Simulation summary

formula & space group & theory & remark & result \\
\hline
CoLa$_{4}$Sb$_{2}$ & Cmmm & SevenNet-0 (machine-learned potential) & doubtful: it relaxed to a cell whose proportions differ from the given one's by over 8% & isotropic shear modulus μ (Hill approximation) 12.56 GPa; Young's modulus (Voigt–Reuss–Hill average) 35.16 GPa; max. Γ phonon freq. (computed cell) 162.0 cm-1; Poisson's ratio from the Hill-averaged bulk and shear moduli 0.400; polycrystalline longitudinal sound velocity 3.336 km s⁻¹; shear sound speed (polycrystalline) 1.361 km s⁻¹ \\
ordered Ba$_{0.5}$Sr$_{0.5}$AuSn & Imm2 & PET-MAD-S 1.6 (machine-learned potential) & - & isotropic shear modulus μ (Hill approximation) 22.34 GPa; Young's modulus (Voigt–Reuss–Hill average) 57.56 GPa; max. Γ phonon freq. (computed cell) 158.2 cm-1; Poisson's ratio from the Hill-averaged bulk and shear moduli 0.288; polycrystalline longitudinal sound velocity 3.097 km s⁻¹; shear sound speed (polycrystalline) 1.689 km s⁻¹ \\
I$_{2}$PSbSr$_{4}$ & P2/m & r2SCAN meta-GGA & - & isotropic shear modulus μ (Hill approximation) 16.94 GPa; Young's modulus (Voigt–Reuss–Hill average) 42.12 GPa; Poisson's ratio from the Hill-averaged bulk and shear moduli 0.243; polycrystalline longitudinal sound velocity 3.457 km s⁻¹; shear sound speed (polycrystalline) 2.014 km s⁻¹; Debye temperature from elastic constants 198.5 K \\
MgPdRhZn & F$\bar{4}$3m & PET-OMAD-S (machine-learned potential) & - & isotropic shear modulus μ (Hill approximation) 63.60 GPa; Young's modulus (Voigt–Reuss–Hill average) 165.6 GPa; C11 192.0 GPa; C12 112.4 GPa; C44 87.08 GPa; Poisson's ratio from the Hill-averaged bulk and shear moduli 0.301 \\
magnesium sulphide & I$\bar{4}$3m & PET-MAD-S 1.6 (machine-learned potential) & - & isotropic shear modulus μ (Hill approximation) 9.03 GPa; Young's modulus (Voigt–Reuss–Hill average) 25.28 GPa; C11 44.94 GPa; C12 40.95 GPa; C44 21.46 GPa; Poisson's ratio from the Hill-averaged bulk and shear moduli 0.400 \\
AlSe & Cm & MACE-MPA-0+D3(BJ) (machine-learned potential) & - & isotropic shear modulus μ (Hill approximation) 20.96 GPa; Young's modulus (Voigt–Reuss–Hill average) 53.22 GPa; C11 92.02 GPa; C12 32.72 GPa; C13 16.55 GPa; C33 51.29 GPa \\
GeIrY$_{2}$ & P2$_{1}$/m & PET-OMAD-S (machine-learned potential) & - & isotropic shear modulus μ (Hill approximation) 32.44 GPa; Young's modulus (Voigt–Reuss–Hill average) 87.18 GPa; Poisson's ratio from the Hill-averaged bulk and shear moduli 0.344; polycrystalline longitudinal sound velocity 4.008 km s⁻¹; shear sound speed (polycrystalline) 1.956 km s⁻¹; Debye temperature from elastic constants 234.7 K \\
ordered In$_{0.3}$Ga$_{0.1}$Al$_{0.6}$As$_{0.6}$Sb$_{0.4}$ & C2 & PET-OMat-S+D3(BJ) (machine-learned potential) & - & isotropic shear modulus μ (Hill approximation) 29.20 GPa; Young's modulus (Voigt–Reuss–Hill average) 75.04 GPa; max. Γ phonon freq. (computed cell) 354.9 cm-1; enthalpy of mixing ΔH$_{mix}$ from the I$\bar{4}$m2 end members Ga$_{2}$Al$_{3}$As$_{3}$Sb$_{2}$ and In$_{2}$Al$_{3}$As$_{3}$Sb$_{2}$ 0.036 meV/atom; Poisson's ratio from the Hill-averaged bulk and shear moduli 0.285; Vickers hardness H$_{V}$ from an empirical formula 4.409 GPa \\
CuScSrTe$_{3}$ & Cmcm & PET-OMAD-S (machine-learned potential) & - & isotropic shear modulus μ (Hill approximation) 17.46 GPa; Young's modulus (Voigt–Reuss–Hill average) 45.99 GPa; Poisson's ratio from the Hill-averaged bulk and shear moduli 0.317; polycrystalline longitudinal sound velocity 3.297 km s⁻¹; shear sound speed (polycrystalline) 1.706 km s⁻¹; Debye temperature from elastic constants 190.2 K \\
Co$_{16}$Cu$_{3}$NiTi$_{4}$ & P$\bar{4}$3m & PET-OMat-S (machine-learned potential) & - & isotropic shear modulus μ (Hill approximation) 72.37 GPa; Young's modulus (Voigt–Reuss–Hill average) 189.1 GPa; max. Γ phonon freq. (computed cell) 394.9 cm-1; enthalpy of mixing ΔH$_{mix}$ from the F$\bar{4}$3m end members TiCo$_{4}$Cu and TiCo$_{4}$Ni -0.299 meV/atom; Poisson's ratio from the Hill-averaged bulk and shear moduli 0.306; polycrystalline longitudinal sound velocity 5.703 km s⁻¹ \\
CoNi$_{4}$Pd & Cmmm & EAM (force field) & - & isotropic shear modulus μ (Hill approximation) 66.52 GPa; Young's modulus (Voigt–Reuss–Hill average) 176.4 GPa; Poisson's ratio from the Hill-averaged bulk and shear moduli 0.326; polycrystalline longitudinal sound velocity 5.214 km s⁻¹; shear sound speed (polycrystalline) 2.648 km s⁻¹; Debye temperature from elastic constants 389.5 K \\
BeGeMgP$_{4}$Pb & I$\bar{4}$ & PET-OMat-S (machine-learned potential) & - & isotropic shear modulus μ (Hill approximation) 35.56 GPa; Young's modulus (Voigt–Reuss–Hill average) 89.89 GPa; C11 96.94 GPa; C12 47.87 GPa; C13 47.63 GPa; C33 91.23 GPa \\